Simulation summary

When the (110) surface plane of cubic TiNiCuSn (space group F-43m) is calculated with r2SCAN (remark: on (110), next to Ni and Ti), the dissociation barrier of adsorbed H2 (r2SCAN) is 0.29 eV and the TS energy for H2 bond scission calculated with the r2SCAN meta-GGA is -0.10 eV. When the (010) surface of Sc5Ge2S3 (space group Cmmm) is calculated with r2SCAN (remark: on the second side of (010), next to Sc), the dissociation barrier of adsorbed H2 (r2SCAN) is 1.03 eV, the energy barrier for dissociating gaseous H2 on the surface (r²SCAN) is 0.87 eV, the r2SCAN energy of H2 fragments coadsorbed on neighboring sites is 0.53 eV and the TS energy for H2 bond scission calculated with the r2SCAN meta-GGA is 0.87 eV.